At the PBEsol ΔSCF on r²SCAN+rVV10 geometries level, a surface Ni atom (bonded to 5 Si, and to Ta of the adsorbate; 0.2 Å below the adsorbate-free surface's top heavy atom) beside intact adsorbed TaF5 on clean (010) face of orthorhombic NiSi (Pnma, shortest axis b) (surface concentration Γ = 0.89 nm⁻²) (remark: its lab check passed, but had no case like this; the thin slab distorts; the surface is metastable, as it has a lower form; partly dissociated, with a bond stretched by over 18%; at best metastable, as a reacted form is lower) shows a core-level Ni 2p3/2 binding-energy shift (relative to the substrate's own line) of 0.14 eV.